Calculated properties

1. Ge2Au2Te5 (P-3m1), -1.6% uniaxial strain along [1-100]: rev-vdW-DF2 volume 25.6 Å³ per atom